Computed values

Calculations on NaCl-type TlI with AMSET (on r²SCAN's bands) yield a photodiode electron mobility μn of 28.1 cm² V⁻¹ s⁻¹ and a hole mobility in the photodiode of 20.2 cm² V⁻¹ s⁻¹.
With AMSET (on r²SCAN's bands), we obtain for In₂Te₅(I) a photodiode electron mobility μn of 61.7 cm² V⁻¹ s⁻¹ and a hole mobility in the photodiode of 25.0 cm² V⁻¹ s⁻¹.